Calculated properties

When a Si atom (in I3Si; bonded to 3 I, and to N of the surface) of the adsorbed product of the step N-H* + SiI4 → N-SiI3* + HI on (0001) face of beta-Si3N4 bearing 6.0 NH2 and 6.0 NH species per square nanometre (coverage 0.67 × 10¹⁴ cm⁻²) is calculated with r2SCAN on r2SCAN+rVV10 geometries (remark: the product may have lower forms), the Bader atomic charge q(Si) in the electronic ground state is 2.32 e, the atoms-in-molecules (AIM) charge on Si with the core vacancy present and its charge counted is 1.18 e and the adsorbate Bader electron gain in the core-hole state (overstates charge transfer) is 0.39. We ran DFT (r2SCAN) on cleavage through a sheet of Si on Mo sites in the (100) plane of Mo (Im-3m) (2.52 Si per nm² or 1 per 4 primitive cells of the plane, neutral cell, cut between atomic planes 1.58 Å apart, with Si in the crystal before cleaving) (remark: r2SCAN probably overstates the clean faces' magnetism) and found that its partial charge on silicon from Bader analysis is -0.55 e, its shortest silicon-molybdenum distance is 2.733 Å and its dilation normal to the plane of the sheet is -0.04 Å. We ran r2SCAN on r2SCAN+rVV10 geometries on a surface Si atom (bonded to 2 Si, and to N and Co of the adsorbate; 1.5 Å below the adsorbate-free surface's top heavy atom) beside reacted Co(CO)3(NO) (turned into C3HCoNO4 (with H from the slab, on Si)) on Si(100)-(2×1), with one OH and one H on each dimer, and every OH on the same side of the row (coverage 0.85 per nm²) (remark: the surface is metastable, as it has a lower form; other products may be lower) and found that its Bader atomic charge q(Si) in the electronic ground state is 0.70 e and its atoms-in-molecules (AIM) charge on Si with the core vacancy present and its charge counted is -0.15 e. When a Si–Lu defect pair (Si_Hf–Lu_Hf) in baddeleyite-type HfO2 (charge -1, atom: Si with 4 O at 1.63 to 1.71 Å, part of the defect) is calculated with DFT (r2SCAN), the ground-state q_Bader(Si) is 3.18 e. When a Si atom (bonded to F and 3 C) of intact adsorbed SiMe3F on Ir(111), with a quarter layer of O in fcc hollows (2×2) (coverage 0.98 per nm²) is calculated with r2SCAN on r2SCAN+rVV10 geometries, the Bader atomic charge q(Si) in the electronic ground state is 2.90 e. We ran r2SCAN on r2SCAN+rVV10 geometries on a Si atom (in C3H9Si; bonded to 3 C, and to N of the surface) of the adsorbed product of the step N-H* + SiMe3(NMe2) → N-SiMe3* + HNMe2 on θ-TaN(0001), with a full layer of NH in the places of the next N (coverage 1.12 × 10¹⁴ cm⁻²) (remark: an idealized termination; the program warned about the relaxation's electronic state; the product may have lower forms; the hole is probably overscreened in this small cell) and found that its atoms-in-molecules (AIM) charge on Si with the core vacancy present and its charge counted is 2.18 e and its adsorbate Bader electron gain in the core-hole state (overstates charge transfer) is 0.57. When a Si atom (in a molecule with no bond to the surface; bonded to F and 3 C) of intact adsorbed SiMe3F on a-SiO2 functionalized with OH at 4.1 groups/nm² (coverage 0.69 × 10¹⁴ cm⁻²) is calculated with r2SCAN on r2SCAN+rVV10 geometries (remark: one small patch, and a learned potential made the glass; the surface is metastable, as it has a lower form), the Bader atomic charge q(Si) in the electronic ground state is 2.91 e, the atoms-in-molecules (AIM) charge on Si with the core vacancy present and its charge counted is 2.13 e and the adsorbate Bader electron gain in the core-hole state (overstates charge transfer) is 0.05. When interstitial Si (Si_i) in HfC (Fm-3m) is calculated with DFT (r2SCAN), the partial charge on silicon from Bader analysis is 2.43 e, the Si site moment, m(Si) is 0 μB, the defect relaxation volume is 17.2 Å3, the shortest silicon-carbon distance is 1.89 Å and the shortest silicon-hafnium distance is 2.37 Å. When silicon on a nitrogen site at a coherent twin boundary on (111) passing through the cation plane in ZrN (Fm-3m) is calculated with DFT (r2SCAN), the Bader charge of Si at the site nearest the fault plane is -1.68 e, the nearest-neighbour distance of Si at the site closest to the fault plane is 2.444 Å, the Bader charge of Si far from the fault is -1.73 e, the shortest bond length of Si in the bulk-like region away from the fault is 2.437 Å and the relaxation volume Ω_rel in the bulk-like region distant from the fault is 13.8 Å3. When a Si atom (bonded to H and N, and to 3 Ru of the surface) of intact adsorbed SiH3(NMe2) on Ru(0001) surface with a monolayer of hydrogen adsorbed at fcc hollow sites (coverage 0.99 × 10¹⁴ cm⁻²) is calculated with r2SCAN on r2SCAN+rVV10 geometries, the Bader atomic charge q(Si) in the electronic ground state is 2.31 e, the atoms-in-molecules (AIM) charge on Si with the core vacancy present and its charge counted is 1.29 e and the adsorbate Bader electron gain in the core-hole state (overstates charge transfer) is 1.56. When a Si atom (bonded to N and 3 C) of intact adsorbed SiMe3(NMe2) on fluorinated w-ZnO(10-10), 11.9 F nm⁻² (coverage 0.75 × 10¹⁴ cm⁻²) is calculated with r2SCAN on r2SCAN+rVV10 geometries (remark: the surface is metastable, as it has a lower form; a bond of the surface opens), the Bader atomic charge q(Si) in the electronic ground state is 2.84 e, the atoms-in-molecules (AIM) charge on Si with the core vacancy present and its charge counted is 2.00 e and the adsorbate Bader electron gain in the core-hole state (overstates charge transfer) is 0.10. When a vacancy–F defect pair (V_Si–F_C) in 4H-SiC (P6_3mc) (4H structure, charge state -3, at the silicon site coordinated by 4 C at 1.88 to 1.89 Å and the carbon site coordinated by 4 Si at 1.88 to 1.90 Å) is calculated with DFT (r2SCAN), the Si Bader charge (one atom, 2.9 Å from the defect center) is 2.74 e, the 2-atom average of the C net atomic charge (Bader) at 3.1 Å from the defect center is -2.76 e, the 2-atom average of the Si net atomic charge (Bader) at 3.1 Å from the defect center is 2.73 e, the Si Bader charge (one atom, 3.5 Å from the defect center) is 2.74 e, the 2-atom average of the Si net atomic charge (Bader) at 3.6 Å from the defect center is 2.75 e and the Si Bader charge (one atom, 3.8 Å from the defect center) is 2.74 e. We ran DFT (r2SCAN) on F on O's site next to Si on Ge's site in α-quartz GeO2 (P3121) (charge +1, atom: Si with 1 F at 1.59 Å and 3 O at 1.62 Å, part of the defect) and found that its ground-state q_Bader(Si) is 3.25 e. We ran r2SCAN on r2SCAN+rVV10 geometries on a Si atom (in C3H9Si; bonded to 3 C, and to O of the surface) of reacted SiMe3Cl (split into C3H10OSi (with OH from the slab, with no bond to the surface) and Cl (on Ga)) on (0001) face of GaN with three quarters of its outermost gallium atoms bound to OH and the remainder to H2O (coverage 0.95 × 10¹⁴ cm⁻²) (remark: the slab has an unscreened polarization field; the surface is metastable, as it has a lower form; other products may be lower) and found that its Bader atomic charge q(Si) in the electronic ground state is 2.90 e, its atoms-in-molecules (AIM) charge on Si with the core vacancy present and its charge counted is 2.19 e and its adsorbate Bader electron gain in the core-hole state (overstates charge transfer) is 0.24. We ran r2SCAN on r2SCAN+rVV10 geometries on a surface Si atom (bonded to Si and 2 Ge, and to N of the adsorbate; 0.4 Å below the adsorbate-free surface's top heavy atom) beside intact adsorbed SiMe3(NMe2) on bare Si0.5Ge0.5(100), with buckled dimers (p(2×2)) (coverage 0.82 per nm²) (remark: one random arrangement of the alloy) and found that its Bader atomic charge q(Si) in the electronic ground state is 0.47 e and its atoms-in-molecules (AIM) charge on Si with the core vacancy present and its charge counted is -0.22 e. When a Si atom (bonded to 3 H and Si) of intact adsorbed Si2H6 on clean monoclinic ZrO2(-111) slab (coverage 0.75 × 10¹⁴ cm⁻²) is calculated with r2SCAN on r2SCAN+rVV10 geometries (remark: at best metastable, as a reacted form is lower), the Bader atomic charge q(Si) in the electronic ground state is 1.59 e, the atoms-in-molecules (AIM) charge on Si with the core vacancy present and its charge counted is 0.92 e and the adsorbate Bader electron gain in the core-hole state (overstates charge transfer) is 0.22. We ran DFT (r2SCAN) on a Si–Mg defect pair (Si_Hf–Mg_Hf) in HfZrO4 (Pc) (polar orthorhombic phase, Hf and Zr in alternate (001) planes, charge -2, atom: Si with 4 O at 1.60 to 1.69 Å and 1 Zr at 2.92 Å, part of the defect) and found that its ground-state q_Bader(Si) is 3.16 e. When a Si atom (in Cl4Si2; bonded to 2 Cl and Si, and to O of the surface; one of 2 alike) of reacted Si2Cl6 (split into Cl4Si2 (on Cu and O) and 2 × Cl (on Cu)) on clean Cu2O(111) (coverage 0.81 × 10¹⁴ cm⁻²) is calculated with r2SCAN on r2SCAN+rVV10 geometries (remark: another termination may be more stable; the surface is metastable, as it has a lower form; other products may be lower; less sure, as electrons probably drifted into a level that the hole pulls down), the atoms-in-molecules (AIM) charge on Si with the core vacancy present and its charge counted is 1.53 e and the adsorbate Bader electron gain in the core-hole state (overstates charge transfer) is 0.45.